Calculated properties

(001) CsHS2O7 surface (P-1, triclinic), 8.6 Å slab by hybrid DFT (HSE06) → ionization potential 8.17 eV